Calculated properties

Within a mean-field microkinetic model on rev-vdW-DF2 (worse than guessing on published processes), thermal ALD of Ni on Ni(111) from Ni[CH3C(NCH3)2]2, then NH₃ (doses: 10 Pa for 2 s then 100 Pa for 10 s, with 5 s purges, Me-amd: N,N'-dimethylacetamidinate) (remark: this model missed its lab check; the model has no sink for the precursor's carbon, so any that stays limits growth; saturation is unsure, as dense layers rebuild the surface; no growth of Ni, with solid C favoured; that may be false, as this functional puts deposition too far uphill) is found to have a net Ni growth per cycle (100 °C) of 0.00 atoms/nm² and a net Ni growth per cycle (200 °C) of 0.00 atoms/nm².